{"compound": "chalcopyrite MgSiN2", "system": "temperature: 300", "method": "r²SCAN+rVV10", "lattice thermal conductivity in its best direction at 300 K by the Boltzmann equation in r2SCAN [W/(m K)]": 67.06, "mean lattice thermal conductivity with one isotope of each element at 300 K by the Boltzmann equation in r2SCAN [W/(m K)]": 68.96, "share of the heat-carrying phonons' scattering that is by four-phonon collisions at 300 K by the Boltzmann equation in r2SCAN [%]": 2.0, "free path beyond which half of the heat is carried at 300 K by the Boltzmann equation in r2SCAN [nm]": 125.4, "lattice thermal conductivity along a at 300 K by the Boltzmann equation in r2SCAN [W/(m K)]": 67.06, "lattice thermal conductivity along b at 300 K by the Boltzmann equation in r2SCAN [W/(m K)]": 67.06, "observed": "MgSiN2 (Pna21): thermal conductivity = 23 W/(m K) (ceramic, 300 K)"}
{"compound": "ZnB3As3Se", "space_group": "R3m", "system": "temperature: 300", "method": "r2SCAN", "lattice thermal conductivity in its best direction at 300 K by the Boltzmann equation in r2SCAN [W/(m K)]": 27.85, "mean lattice thermal conductivity with one isotope of each element at 300 K by the Boltzmann equation in r2SCAN [W/(m K)]": 23.08, "share of the heat-carrying phonons' scattering that is by four-phonon collisions at 300 K by the Boltzmann equation in r2SCAN [%]": 4.7, "free path beyond which half of the heat is carried at 300 K by the Boltzmann equation in r2SCAN [nm]": 74.6, "lattice thermal conductivity along a at 300 K by the Boltzmann equation in r2SCAN [W/(m K)]": 18.35, "lattice thermal conductivity along b at 300 K by the Boltzmann equation in r2SCAN [W/(m K)]": 18.35}
{"compound": "Cs2TlInSb2", "space_group": "P-1", "system": "temperature: 300", "method": "r²SCAN+rVV10", "lattice thermal conductivity in its best direction at 300 K by the Boltzmann equation in r2SCAN [W/(m K)]": 0.67, "mean lattice thermal conductivity with one isotope of each element at 300 K by the Boltzmann equation in r2SCAN [W/(m K)]": 0.58, "share of the heat-carrying phonons' scattering that is by four-phonon collisions at 300 K by the Boltzmann equation in r2SCAN [%]": 8.5, "free path beyond which half of the heat is carried at 300 K by the Boltzmann equation in r2SCAN [nm]": 14.4, "lattice thermal conductivity along a at 300 K by the Boltzmann equation in r2SCAN [W/(m K)]": 0.57, "lattice thermal conductivity along b at 300 K by the Boltzmann equation in r2SCAN [W/(m K)]": 0.62}
{"compound": "chrysoberyl (BeAl2O4)", "system": "temperature: 300", "method": "r2SCAN", "lattice thermal conductivity in its best direction at 300 K by the Boltzmann equation in r2SCAN [W/(m K)]": 34.84, "mean lattice thermal conductivity with one isotope of each element at 300 K by the Boltzmann equation in r2SCAN [W/(m K)]": 28.97, "share of the heat-carrying phonons' scattering that is by four-phonon collisions at 300 K by the Boltzmann equation in r2SCAN [%]": 2.9, "free path beyond which half of the heat is carried at 300 K by the Boltzmann equation in r2SCAN [nm]": 48.5, "lattice thermal conductivity along a at 300 K by the Boltzmann equation in r2SCAN [W/(m K)]": 20.65, "lattice thermal conductivity along b at 300 K by the Boltzmann equation in r2SCAN [W/(m K)]": 30.85, "observed": "thermal conductivity = 23 W/(m K) (single crystal, undoped)"}